{"compound": "LaScCu2Ni2", "space_group": "P-3m1", "method": "PET-OMat-S (machine-learned potential)", "volume [Å³/atom]": 17.5}